| compound | space group | system | experiment | method | remark | result |
|---|---|---|---|---|---|---|
| In5PAs2Sb2 | R3m | - | - | PET-OMat-S (machine-learned potential) | - | elastic constant C44 19.38 GPa; Poisson's ratio (Hill average) 0.289; Vickers hardness (empirical estimate) 3.199 GPa; longitudinal speed of sound in a polycrystal 3.692 km/s; transverse speed of sound in a polycrystal 2.012 km/s; elastic Debye temperature 211.2 K |
| ordered MgS0.5Se0.5 | P-4m2, No. 115 | - | - | DFT-PBEsol | - | shear modulus (Hill average) 16.38 GPa; Young's modulus (Hill average) 44.53 GPa; elastic constant C11 81.00 GPa; elastic constant C12 31.11 GPa; elastic constant C13 46.88 GPa |
| Ge3Si5 | P3m1 | - | - | DFT-PBE | - | volume 21.5 Å³ per atom |
| Fe6ZnGe | P2/m | - | - | DFT-PBE | - | mean distance from the Ge site to its 14 nearest neighbours 2.702 Å |
| cubic Laves phase Ir2La | - | - | - | WC | doubtful | density of states within about 0.2 eV of the Fermi level 0.528 states/eV per atom |
| Zr5HfC3N3 | Cm, No. 8 | - | - | DFT-PBEsol | - | formation energy -1.51 eV per atom |
| ordered Hf0.6Zr0.4N | R-3m, No. 166 | - | - | SevenNet-0 (machine-learned potential) | - | volume 11.9 Å³ per atom |
| alpha-quartz SiO2 | - | - | Poisson's ratio 0.08 (quartz) | DFT-PBEsol | doubtful | Poisson's ratio (Hill average) 0.039 |
| sodium copper niobium oxide NaCuNb2O6 | R3, No. 146 | - | - | HSEsol | - | computed smallest direct gap 2.032 eV |
| TaNb2 | Fmmm | -2.4% biaxial strain in the (001) plane | - | LAK | - | density of states within about 0.2 eV of the Fermi level 1.325 states/eV per atom; mean Fermi velocity 4.897 10⁵ m/s |
| AlGa3P2As2 | Cm, No. 8 | - | - | SCAN | - | computed smallest direct gap 1.563 eV |
| Ce2BeAs2Te | P-6m2, No. 187 | at 1.5 GPa | - | DFT-PBEsol | - | net magnetic moment 0.33 μB per atom |
| iridium platinum palladium silicide IrPt2PdSi4 | Pm, No. 6 | - | - | DFT-PBE | - | volume 15.0 Å³ per atom |
| potassium lithium molybdenum nitride KLiMoN2 | P-4m2, No. 115 | - | - | PET-OMat-S (machine-learned potential) | - | lowest optical phonon at the zone centre (negative if imaginary) 58.27 cm⁻¹ |
| Na2Be3S4 | P-6m2 | - | - | rSCAN | doubtful: it includes the strain energy of another functional's geometry | formation energy -1.13 eV per atom |
| Ta5CN4 | R-3m, No. 166 | at 1.5 GPa | - | DFT-PBE | - | density of states within about 0.2 eV of the Fermi level 0.372 states/eV per atom |
| CsCl-type MnPd | - | -1.5% biaxial strain in the (110) plane | unstrained MnPd (P4/mmm): ordered moment 4.4 μB (for Mn, neutron diffraction) | DFT-PBEsol | - | density of states within about 0.4 eV of the Fermi level 0.587 states/eV per atom; largest spin moment on one atom 3.740 μB; energy relative to the unstrained cell 5.071 meV/atom; mean in-plane stress, positive in tension -3.985 GPa |
| copper oxide CuO | P6_3/mmc, No. 194 | at 2 GPa | - | PBE+D3(BJ) | - | change in volume -4.511 % |
| copper manganese vanadium fluoride CuMnVF6 | P4_2nm, No. 102 | - | - | MACE-MPA-0 (machine-learned potential) | without LO-TO splitting | highest zone-center phonon frequency 475 cm⁻¹ |
| Ta3NbC4 | C2/m | - | - | DFT-PBE | - | formation energy -0.64 eV per atom |
| Ge2NCl | - | nanosheet | - | SevenNet-l3i5 (machine-learned potential) | without LO-TO splitting | highest zone-center phonon frequency 556 cm⁻¹ |
| Fe2Co3Ni3 intermetallic | Pmc2_1, No. 26 | +1.8% shear strain between [001] and [010] | - | DFT-PBEsol | - | mean distance to the nearest neighbour 2.445 Å; shortest distance from Co to its first shell of neighbours 2.436 Å; longest distance from Co to its first shell of neighbours 2.489 Å |
| ordered Hf0.25Ti0.75Se2 | P-43m, No. 215 | on the lattice of HfZr3Se8 | - | DFT-r2SCAN | - | mean distance to the nearest neighbour 2.689 Å; mean distance from the Ti site to its 8 nearest neighbours 2.843 Å |
| Hf2Ti7 intermetallic | Amm2, No. 38 | +2% uniaxial strain along [100] | - | SCAN | - | density of states within about 0.2 eV of the Fermi level 0.839 states/eV per atom |